Q: What does r2SCAN meta-GGA give for VWMoRu intermetallic (No. 216)?
A: The formation energy is -0.08 eV atom⁻¹.

Task: estimate the DFT (PBEsol) result for La₆ZnGa₅ intermetallic (No. 71).
Answer: formation energy -0.51 eV atom⁻¹